Relaxed structures from a DFT study of these cases:
- an In dangling bond (backed by two P and one O) with added F near the interface of Al2O3 on In-terminated InP(001)
- an In dangling bond (backed by two P and one O) near the interface of Al2O3 on In-terminated InP(001)

They can include metastable forms and reference structures, such as a clean host or a free molecule. Learned potentials proposed many of the starting structures, and made any amorphous part.

A periodic cell (Al58FH2In56O98P48, charge -1), relaxed in r2SCAN:
263
Lattice="11.8136 0 0 0 11.8136 0 0.3338 0.4991 31.6408" pbc="T T T"
In 0.515 0.142 0.074
In 8.998 3.068 0.138
O 7.903 10.859 0.099
In 2.774 3.33 0.218
In 11.506 6.316 0.157
In 6.075 0.051 0.417
In 8.938 9.246 0.913
In 2.951 9.101 0.999
P 4.53 4.777 1.534
P 7.419 1.795 1.679
P 10.294 4.664 1.681
P 1.556 1.733 1.805
P 1.365 7.421 1.822
P 7.322 7.503 1.753
P 10.656 10.797 1.857
P 4.563 10.655 2.03
In 5.912 3.297 3.132
In 8.965 0.327 3.194
In 11.834 3.215 3.176
In 3.072 6.095 3.21
In 8.854 6.11 3.248
In 0.059 9.116 3.307
In 2.982 0.352 3.379
In 5.988 9.006 3.368
P 4.561 1.797 4.718
P 10.369 1.797 4.722
P 1.553 4.646 4.663
P 7.393 4.657 4.73
P 10.372 7.593 4.704
P 7.511 10.589 4.675
P 4.428 7.604 4.774
P 1.565 10.567 4.767
In 5.99 0.229 6.176
In 11.846 0.261 6.158
In 3.021 3.21 6.186
In 8.915 3.237 6.232
In 0.069 6.12 6.172
In 5.952 6.142 6.227
In 8.938 9.104 6.198
In 3.029 9.139 6.279
P 1.536 1.719 7.592
P 7.45 1.715 7.66
P 4.477 4.671 7.696
P 10.438 4.66 7.697
P 1.524 7.619 7.656
P 7.44 7.643 7.669
P 4.492 10.64 7.709
P 10.402 10.588 7.668
In 8.947 6.161 9.128
In 5.959 9.126 9.149
In 11.856 9.077 9.144
In 8.902 0.233 9.152
In 2.939 0.332 9.237
In 0.136 3.12 9.228
In 5.997 3.203 9.15
In 3.012 6.177 9.153
F 1.544 1.721 10.636
P 4.571 1.734 10.634
P 10.326 1.718 10.633
P 7.456 4.714 10.613
P 1.511 4.775 10.63
P 4.521 7.609 10.629
P 10.387 7.626 10.645
P 1.519 10.51 10.619
P 7.454 10.559 10.638
In 2.91 3.136 11.995
In 0.143 0.331 12.053
In 6.028 0.273 12.102
In 8.914 3.235 12.089
In 5.981 6.14 12.142
In 2.982 9.042 12.06
In 8.935 9.107 12.126
In 11.864 6.179 12.155
P 4.456 4.627 13.535
P 4.474 10.555 13.458
P 7.476 1.78 13.588
P 10.407 4.654 13.629
P 1.529 7.649 13.646
P 7.503 7.595 13.63
P 10.4 10.6 13.575
P 1.511 1.8 13.668
In 3.047 0.245 14.915
In 5.995 9.178 14.949
In 8.948 0.292 15.046
In 5.929 3.199 15.047
In 3.023 6.101 15.023
In 11.76 9.061 15.095
In 11.837 3.207 15.197
In 8.955 6.085 15.158
P 4.649 1.482 16.45
P 4.618 7.585 16.426
P 1.421 10.738 16.376
P 7.291 10.775 16.452
P 7.427 4.579 16.63
P 1.573 4.715 16.597
P 10.4 1.652 16.673
P 10.497 7.461 16.729
In 2.974 9.109 17.437
In 8.818 9.125 17.528
In 3.04 2.935 17.641
In 6.325 6.438 17.949
In 0.329 0.428 18.171
In 8.83 2.995 18.162
In 6.038 0.353 18.434
In 0.462 6.169 18.443
O 1.495 7.948 18.364
O 7.3 8.11 18.599
O 1.505 2.025 18.781
O 7.762 1.404 19.144
O 4.424 3.31 19.152
H 9.579 4.063 19.302
O 2.664 10.148 19.303
O 8.607 10.245 19.356
O 3.35 5.983 19.664
Al 1.299 9.005 19.736
O 4.303 0.675 19.756
O 5.613 10.238 19.806
O 0.672 4.596 19.904
Al 7.123 9.298 19.91
Al 4.573 4.819 19.986
O 6.049 5.822 19.96
O 11.401 9.342 19.985
O 11.524 11.785 20.105
Al 1.092 2.918 20.229
Al 10.081 10.66 20.317
Al 3.96 10.838 20.314
O 11.695 6.945 20.627
Al 4.348 2.227 20.732
Al 7.929 1.417 20.949
O 11.379 2.467 21
O 6.217 2.175 21.123
Al 3.047 6.8 21.136
O 2.234 8.323 21.094
O 2.563 2.926 21.222
O 9.496 0.455 21.332
Al 0.404 5.493 21.389
O 7.127 8.235 21.38
Al 6.164 6.716 21.527
Al 10.936 8.339 21.491
O 4.718 4.016 21.58
O 9.542 9.554 21.608
O 8.495 3.059 21.698
Al 11.343 0.797 21.79
O 3.157 10.64 21.985
Al 10.222 3.254 22.126
Al 6.655 3.676 22.117
O 2.071 5.642 22.131
O 4.501 6.904 22.133
O 7.265 11.951 22.132
O 4.236 1.173 22.34
O 10.881 4.886 22.396
O 1.208 0.898 22.544
O 6.877 5.441 22.549
Al 3.029 4.067 22.581
O 9.826 7.389 22.628
Al 2.129 9.25 22.618
Al 8.436 8.572 22.673
O 0.309 9.058 22.673
Al 5.912 1.07 22.799
Al 8.913 11.519 23.003
Al 2.822 12.125 22.991
O 10.809 11.471 23.214
O 10.934 2.301 23.445
O 6.446 2.679 23.57
Al 10.197 6.019 23.64
O 1.572 3.716 23.758
O 2.85 8.099 23.784
O 4.107 4.736 23.869
O 8.503 9.986 23.856
Al 0.992 2.032 23.95
Al 3.779 6.554 23.967
O 7.572 7.708 24.018
Al 11.736 10.224 23.974
O 8.767 1.118 24.148
Al 7.166 6.023 24.246
O 1.752 10.332 24.233
O 8.879 5.196 24.443
O 2.748 1.217 24.54
O 6.093 0.432 24.575
O 11.673 6.355 24.588
Al 7.265 1.74 24.796
O 5.279 6.848 24.847
Al 1.136 5.096 24.861
Al 10.237 1.638 25.091
Al 2.365 8.972 25.248
Al 8.137 8.958 25.284
O 12.024 1.422 25.408
Al 4.993 4.526 25.378
O 6.729 4.761 25.415
O 2.569 5.95 25.379
O 10.958 9.563 25.406
O 6.325 9.568 25.572
O 9.409 7.592 25.753
Al 8.461 4.133 25.894
Al 11.326 7.762 25.867
O 10.158 3.319 25.974
Al 5.376 8.167 26.042
Al 6.046 11.242 26.044
Al 3.656 1.378 26.055
O 4.578 2.943 26.123
O 7.768 2.502 26.243
O 1.004 4.271 26.444
O 1.208 8.312 26.378
O 3.697 8.745 26.36
O 9.692 0.467 26.48
O 4.531 11.796 26.735
O 8.554 9.729 26.889
Al 10.234 10.521 26.877
Al 0.725 0.969 26.99
O 4.47 5.311 26.995
Al 2.589 5.078 27.134
Al 11.376 3.585 27.236
O 11.066 6.528 27.191
Al 9.301 6.644 27.234
O 6.536 7.454 27.231
O 12.04 11.166 27.229
O 2.364 1.431 27.303
O 8.615 5.05 27.434
O 6.905 12.085 27.393
Al 8.391 1.29 27.585
Al 2.57 8.076 27.744
Al 4.79 3.631 27.886
O 11.512 1.988 28.037
O 1.9 6.415 28.102
Al 7.631 8.864 28.245
Al 5.532 6.321 28.252
O 3.049 3.784 28.36
O 10.786 9.428 28.408
O 4.13 7.531 28.533
Al 5.364 12.145 28.525
O 4.868 2.058 28.612
O 6.134 4.621 28.634
Al 12.06 6.128 28.555
O 6.054 9.687 28.601
O 8.819 7.48 28.652
O 8.537 2.679 28.754
O 11.649 4.425 28.815
O 1.98 9.514 28.848
Al 0.39 10.36 28.765
Al 3.049 1.911 28.935
Al 7.863 4.259 28.905
O 9.204 12.129 29.026
O 3.668 11.935 29.329
Al 10.655 1.219 29.417
Al 5.152 8.552 29.556
Al 9.989 8.408 29.67
O 11.448 7.113 29.797
O 8.449 9.549 29.75
O 6.112 7.097 29.909
O 11.787 11.706 29.891
Al 3.004 10.495 29.967
Al 8.039 11.218 29.991
O 6.435 12.022 30.006
O 1.726 2.148 30.134
Al 0.564 3.495 30.171
O 8.12 4.85 30.6
O 10.907 2.485 30.718
O 4.157 9.367 30.704
H 4.279 3.014 30.846
O 1.284 4.75 31.175
O 10.374 8.47 31.416
O 2.105 10.837 31.428
In 6.798 6.232 31.637

A periodic cell (Al58FH2In56O98P48, net moment 1 μB), relaxed in r2SCAN:
263
Lattice="11.8136 0 0 0 11.8136 0 0.3338 0.4991 31.6408" pbc="T T T"
In 0.508 0.134 0.066
In 8.975 3.037 0.124
O 7.883 10.843 0.105
In 2.755 3.304 0.208
In 11.493 6.283 0.156
In 6.052 0.028 0.418
In 8.917 9.224 0.9
In 2.931 9.072 0.991
P 4.513 4.759 1.532
P 7.402 1.771 1.682
P 10.265 4.636 1.681
P 1.543 1.716 1.811
P 1.344 7.4 1.828
P 7.305 7.483 1.764
P 10.64 10.777 1.848
P 4.545 10.62 2.033
In 5.889 3.274 3.117
In 8.953 0.302 3.185
In 11.804 3.192 3.163
In 3.054 6.069 3.199
In 8.84 6.091 3.246
In 0.038 9.102 3.299
In 2.967 0.319 3.368
In 5.973 8.981 3.372
P 4.551 1.764 4.708
P 10.358 1.768 4.726
P 1.519 4.63 4.653
P 7.372 4.623 4.739
P 10.353 7.577 4.707
P 7.498 10.567 4.679
P 4.399 7.574 4.789
P 1.542 10.553 4.771
In 2.978 3.165 6.137
In 6.006 0.232 6.17
In 11.819 0.231 6.175
In 8.907 3.206 6.226
In 0.073 6.13 6.164
In 5.971 6.151 6.215
In 8.922 9.084 6.197
In 3.002 9.127 6.272
P 1.498 1.683 7.628
P 7.47 1.69 7.687
P 10.408 4.682 7.676
P 1.495 7.64 7.681
P 7.43 7.63 7.696
P 4.515 10.608 7.687
P 10.376 10.563 7.677
P 4.377 4.575 7.783
F 3.273 3.494 8.928
In 8.947 0.235 9.18
In 3.026 0.295 9.153
In 0.102 3.209 9.151
In 6.045 3.172 9.191
In 2.976 6.231 9.194
In 8.953 6.174 9.158
In 5.972 9.13 9.178
In 11.855 9.122 9.172
P 10.429 1.724 10.639
P 7.483 4.706 10.643
P 1.528 10.61 10.623
P 4.538 1.705 10.675
P 1.48 4.751 10.675
P 4.515 7.635 10.658
P 10.404 7.638 10.665
P 7.465 10.578 10.657
In 6.012 0.253 12.139
In 3.004 3.234 12.051
In 8.962 3.221 12.102
In 5.999 6.157 12.15
In 2.969 9.089 12.072
In 8.919 9.093 12.134
In 11.874 0.241 12.158
In 11.842 6.168 12.195
P 4.475 10.545 13.494
P 1.52 1.804 13.576
P 7.486 1.779 13.579
P 4.489 4.665 13.577
P 1.524 7.665 13.64
P 10.362 10.569 13.626
P 10.396 4.655 13.663
P 7.505 7.595 13.655
In 3.039 0.267 14.901
In 3.011 6.129 15.045
In 5.997 9.172 14.983
In 8.933 0.311 15.082
In 5.951 3.189 15.068
In 11.773 9.047 15.136
In 11.856 3.195 15.181
In 8.949 6.084 15.194
P 4.643 1.483 16.447
P 4.613 7.59 16.45
P 1.424 10.758 16.371
P 7.289 10.777 16.471
P 1.574 4.71 16.592
P 10.417 1.657 16.675
P 7.425 4.578 16.652
P 10.497 7.459 16.75
In 2.974 9.129 17.45
In 8.822 9.128 17.552
In 3.042 2.938 17.652
In 6.32 6.438 17.97
In 0.334 0.423 18.192
In 8.84 2.993 18.179
O 1.486 7.96 18.354
In 6.034 0.352 18.456
In 0.479 6.166 18.462
O 7.293 8.116 18.605
O 1.501 2.031 18.781
O 7.765 1.404 19.146
O 4.425 3.312 19.155
H 9.598 4.073 19.299
O 2.648 10.158 19.308
O 8.596 10.251 19.367
O 3.335 5.979 19.667
Al 1.286 9.003 19.741
O 4.293 0.677 19.753
O 5.603 10.243 19.807
O 0.668 4.592 19.909
Al 7.113 9.3 19.923
Al 4.563 4.818 19.997
O 6.038 5.823 19.97
O 11.387 9.339 19.981
O 11.521 11.783 20.116
Al 1.087 2.914 20.236
Al 10.073 10.662 20.329
Al 3.949 10.842 20.322
O 11.698 6.943 20.626
Al 4.343 2.225 20.741
Al 7.924 1.414 20.957
O 11.371 2.466 21
O 6.212 2.169 21.124
Al 3.039 6.797 21.143
O 2.23 8.322 21.092
O 2.559 2.922 21.226
O 9.491 0.451 21.338
Al 0.397 5.489 21.396
O 7.117 8.235 21.387
Al 6.157 6.714 21.54
Al 10.927 8.335 21.493
O 4.712 4.009 21.585
O 9.534 9.55 21.613
O 8.489 3.057 21.698
Al 11.335 0.801 21.808
O 3.15 10.635 21.988
Al 10.216 3.252 22.13
Al 6.649 3.67 22.123
O 2.063 5.637 22.135
O 4.492 6.897 22.138
O 7.259 11.943 22.134
O 4.23 1.163 22.34
O 10.873 4.882 22.399
O 1.203 0.895 22.549
Al 3.02 4.062 22.588
O 6.869 5.435 22.554
O 9.819 7.382 22.627
Al 2.122 9.245 22.621
Al 8.429 8.567 22.68
O 0.301 9.055 22.671
Al 5.906 1.06 22.806
Al 8.905 11.513 23.011
Al 2.815 12.118 22.997
O 10.8 11.465 23.221
O 10.927 2.287 23.441
O 6.439 2.67 23.573
Al 10.188 6.016 23.646
O 1.562 3.711 23.762
O 2.84 8.091 23.786
O 4.099 4.729 23.874
O 8.496 9.98 23.863
Al 0.989 2.026 23.957
Al 3.771 6.548 23.976
O 7.565 7.701 24.021
Al 11.728 10.216 23.977
O 8.757 1.113 24.154
O 1.745 10.326 24.235
Al 7.159 6.016 24.252
O 8.871 5.188 24.446
O 2.742 1.213 24.544
O 6.084 0.425 24.58
O 11.665 6.35 24.59
Al 7.255 1.735 24.804
Al 1.127 5.091 24.866
O 5.273 6.84 24.851
Al 10.229 1.628 25.093
Al 2.357 8.965 25.251
Al 8.13 8.95 25.29
O 12.016 1.416 25.412
Al 4.987 4.517 25.382
O 6.722 4.751 25.419
O 2.561 5.943 25.385
O 10.951 9.555 25.409
O 6.32 9.56 25.579
O 9.401 7.584 25.755
Al 8.454 4.124 25.895
Al 11.319 7.755 25.87
O 10.15 3.309 25.974
Al 5.37 8.159 26.046
Al 6.038 11.234 26.05
Al 3.649 1.37 26.06
O 4.571 2.934 26.128
O 7.759 2.494 26.253
O 0.997 4.265 26.449
O 1.202 8.305 26.382
O 3.691 8.737 26.362
O 9.685 0.459 26.486
O 4.524 11.789 26.742
O 8.548 9.719 26.897
Al 10.226 10.512 26.881
Al 0.716 0.96 26.994
O 4.463 5.301 26.999
Al 2.583 5.07 27.138
Al 11.367 3.577 27.237
O 11.059 6.52 27.193
Al 9.294 6.635 27.235
O 6.53 7.445 27.237
O 12.03 11.158 27.234
O 2.355 1.423 27.308
O 8.61 5.039 27.437
O 6.897 12.076 27.4
Al 8.383 1.281 27.59
Al 2.563 8.067 27.745
Al 4.783 3.623 27.89
O 11.507 1.982 28.044
O 1.895 6.407 28.107
Al 5.525 6.311 28.253
Al 7.628 8.851 28.251
O 3.042 3.776 28.368
O 10.779 9.416 28.416
O 4.125 7.524 28.535
Al 5.354 12.14 28.527
O 4.86 2.052 28.62
O 6.127 4.612 28.638
Al 12.054 6.12 28.553
O 6.056 9.678 28.614
O 8.813 7.466 28.657
O 8.538 2.669 28.765
O 11.638 4.418 28.818
Al 0.384 10.349 28.766
Al 3.041 1.904 28.937
Al 7.856 4.249 28.903
O 1.974 9.506 28.851
O 9.191 12.114 29.031
O 3.658 11.93 29.336
Al 10.642 1.207 29.415
Al 5.146 8.541 29.559
Al 9.985 8.39 29.674
O 11.45 7.105 29.8
O 8.447 9.533 29.764
O 6.102 7.085 29.916
O 11.779 11.697 29.893
Al 2.996 10.487 29.967
Al 8.024 11.202 29.991
O 6.422 12.013 30.01
O 1.723 2.146 30.145
Al 0.549 3.485 30.169
O 8.108 4.836 30.604
O 10.898 2.469 30.723
O 4.148 9.357 30.707
H 4.284 2.992 30.864
O 1.264 4.735 31.188
O 10.351 8.429 31.428
O 2.097 10.825 31.431
In 6.788 6.214 31.634

A periodic cell (Al58FH2In56O98P48, net moment 1 μB), relaxed in r2SCAN:
263
Lattice="11.8136 0 0 0 11.8136 0 0.3338 0.4991 31.6408" pbc="T T T"
In 0.512 0.138 0.066
In 8.99 3.051 0.129
O 7.896 10.855 0.102
In 2.765 3.315 0.209
In 11.506 6.296 0.154
In 6.065 0.043 0.415
In 8.931 9.236 0.898
In 2.945 9.09 0.998
P 4.525 4.763 1.536
P 7.415 1.783 1.682
P 10.288 4.648 1.682
P 1.554 1.722 1.809
P 1.362 7.408 1.825
P 7.321 7.493 1.755
P 10.651 10.784 1.854
P 4.56 10.643 2.035
In 5.91 3.287 3.128
In 8.962 0.314 3.187
In 11.83 3.205 3.171
In 3.073 6.084 3.206
In 8.854 6.1 3.243
In 0.054 9.104 3.299
In 2.981 0.34 3.376
In 5.989 8.993 3.363
P 4.559 1.787 4.719
P 10.368 1.784 4.722
P 1.551 4.635 4.663
P 7.393 4.648 4.731
P 10.37 7.583 4.705
P 7.51 10.578 4.676
P 4.429 7.592 4.776
P 1.563 10.553 4.766
In 5.991 0.221 6.175
In 11.845 0.25 6.156
In 3.022 3.202 6.186
In 8.917 3.228 6.23
In 0.07 6.109 6.17
In 5.953 6.132 6.229
In 8.938 9.095 6.198
In 3.029 9.128 6.277
P 1.539 1.707 7.591
P 7.452 1.706 7.66
P 10.441 4.649 7.698
P 4.479 4.66 7.699
P 1.526 7.607 7.657
P 7.442 7.633 7.672
P 4.495 10.628 7.709
P 10.404 10.576 7.671
In 8.951 6.15 9.137
In 8.906 0.225 9.156
In 2.943 0.322 9.246
In 0.144 3.108 9.238
In 6.002 3.193 9.156
In 3.014 6.167 9.16
In 5.962 9.116 9.16
In 11.86 9.066 9.15
F 1.548 1.708 10.646
P 4.577 1.724 10.637
P 10.33 1.71 10.634
P 7.459 4.703 10.617
P 1.515 4.765 10.634
P 4.524 7.599 10.632
P 10.392 7.613 10.65
P 1.524 10.498 10.621
P 7.46 10.55 10.641
In 2.917 3.126 12.014
In 0.149 0.323 12.067
In 6.032 0.262 12.117
In 8.92 3.225 12.103
In 2.983 9.031 12.075
In 8.94 9.097 12.141
In 5.987 6.131 12.156
In 11.867 6.166 12.173
P 4.46 4.618 13.541
P 4.477 10.545 13.463
P 7.479 1.77 13.593
P 10.409 4.642 13.638
P 7.507 7.585 13.635
P 10.407 10.593 13.578
P 1.512 1.793 13.677
P 1.531 7.639 13.653
In 3.052 0.235 14.932
In 3.026 6.09 15.042
In 5.999 9.169 14.966
In 8.953 0.281 15.065
In 5.935 3.192 15.065
In 11.762 9.051 15.115
In 11.835 3.193 15.221
In 8.961 6.079 15.178
P 4.62 7.577 16.434
P 1.423 10.73 16.381
P 4.655 1.472 16.456
P 7.29 10.769 16.458
P 7.433 4.571 16.638
P 1.574 4.703 16.605
P 10.402 1.636 16.687
P 10.502 7.455 16.738
In 2.98 9.103 17.455
In 8.821 9.119 17.548
In 3.038 2.918 17.658
In 6.328 6.428 17.963
In 0.335 0.406 18.196
In 8.832 2.981 18.182
O 1.487 7.951 18.362
In 6.034 0.342 18.462
In 0.49 6.156 18.473
O 7.294 8.108 18.603
O 1.497 2.017 18.787
O 7.758 1.394 19.152
O 4.42 3.307 19.156
H 9.578 4.065 19.305
O 2.651 10.15 19.307
O 8.595 10.245 19.361
O 3.325 5.974 19.669
Al 1.285 9.001 19.743
O 4.29 0.672 19.758
O 5.604 10.239 19.803
O 0.665 4.582 19.917
Al 7.113 9.293 19.92
Al 4.556 4.815 19.995
O 6.03 5.821 19.964
O 11.384 9.332 19.98
O 11.519 11.775 20.121
Al 1.083 2.903 20.241
Al 10.07 10.656 20.329
Al 3.947 10.837 20.323
O 11.696 6.934 20.627
Al 4.34 2.221 20.744
Al 7.92 1.409 20.962
O 11.366 2.458 21.002
O 6.208 2.166 21.127
Al 3.033 6.793 21.145
O 2.227 8.319 21.094
O 2.556 2.916 21.229
O 9.486 0.444 21.339
Al 0.394 5.482 21.402
O 7.114 8.23 21.384
Al 6.152 6.709 21.536
Al 10.925 8.328 21.493
O 4.707 4.008 21.585
O 9.53 9.542 21.609
O 8.485 3.051 21.701
Al 11.33 0.794 21.81
O 3.148 10.631 21.988
Al 10.212 3.247 22.132
Al 6.646 3.667 22.125
O 2.06 5.633 22.139
O 4.489 6.893 22.137
O 7.254 11.94 22.137
O 4.227 1.16 22.344
O 10.87 4.877 22.403
O 1.2 0.89 22.55
Al 3.018 4.058 22.59
O 6.866 5.432 22.552
O 9.817 7.377 22.627
Al 2.119 9.241 22.622
Al 8.426 8.562 22.679
O 0.298 9.052 22.67
Al 5.902 1.057 22.81
Al 8.901 11.51 23.013
Al 2.812 12.113 22.999
O 10.796 11.46 23.223
O 10.924 2.282 23.442
O 6.435 2.668 23.575
Al 10.185 6.012 23.648
O 1.56 3.708 23.763
O 2.838 8.087 23.786
O 4.098 4.725 23.875
O 8.493 9.976 23.861
Al 0.987 2.022 23.959
Al 3.769 6.544 23.977
O 7.564 7.698 24.021
Al 11.725 10.212 23.977
O 8.754 1.111 24.154
O 1.743 10.322 24.234
Al 7.154 6.013 24.252
O 8.867 5.186 24.446
O 2.739 1.208 24.546
O 6.082 0.423 24.583
O 11.664 6.347 24.591
Al 7.253 1.733 24.806
Al 1.125 5.088 24.867
O 5.272 6.838 24.85
Al 10.227 1.626 25.095
Al 8.128 8.947 25.29
Al 2.356 8.961 25.252
O 12.014 1.414 25.414
Al 4.984 4.512 25.384
O 6.719 4.749 25.42
O 2.56 5.941 25.385
O 10.949 9.552 25.41
O 6.318 9.558 25.579
O 9.399 7.581 25.756
Al 8.452 4.123 25.896
Al 11.318 7.753 25.872
O 10.149 3.308 25.974
Al 5.368 8.156 26.047
Al 3.648 1.366 26.061
O 4.57 2.93 26.13
Al 6.038 11.231 26.052
O 7.758 2.494 26.254
O 0.996 4.263 26.45
O 1.2 8.303 26.383
O 3.689 8.735 26.363
O 9.683 0.457 26.484
O 4.523 11.786 26.744
O 8.547 9.717 26.896
Al 10.225 10.511 26.881
Al 0.716 0.959 26.994
O 4.462 5.299 27
Al 2.582 5.068 27.139
Al 11.366 3.575 27.238
O 11.057 6.517 27.193
Al 9.292 6.634 27.237
O 6.529 7.443 27.237
O 12.029 11.157 27.233
O 2.355 1.42 27.309
O 8.608 5.038 27.438
O 6.897 12.075 27.4
Al 8.383 1.28 27.59
Al 2.562 8.066 27.747
Al 4.783 3.621 27.892
O 11.506 1.98 28.043
O 1.894 6.405 28.107
Al 5.525 6.31 28.255
Al 7.627 8.851 28.252
O 3.041 3.773 28.368
O 10.779 9.416 28.414
O 4.124 7.523 28.536
Al 5.355 12.138 28.528
O 4.86 2.049 28.621
O 6.127 4.611 28.641
Al 12.053 6.117 28.553
O 6.055 9.678 28.613
O 8.813 7.467 28.658
O 8.538 2.667 28.765
O 11.639 4.415 28.819
Al 0.382 10.349 28.767
Al 3.041 1.9 28.937
Al 7.857 4.247 28.906
O 1.973 9.505 28.853
O 9.195 12.114 29.029
O 3.659 11.927 29.336
Al 10.643 1.208 29.417
Al 5.145 8.542 29.56
Al 9.987 8.392 29.674
O 11.445 7.101 29.799
O 8.447 9.534 29.766
O 6.103 7.085 29.916
O 11.78 11.697 29.894
Al 2.995 10.486 29.969
Al 8.028 11.204 29.991
O 6.426 12.013 30.01
O 1.725 2.143 30.145
Al 0.556 3.486 30.17
O 8.114 4.838 30.605
O 10.904 2.471 30.724
O 4.15 9.358 30.709
H 4.29 3.004 30.86
O 1.274 4.738 31.183
O 10.371 8.448 31.424
O 2.1 10.829 31.434
In 6.794 6.219 31.634
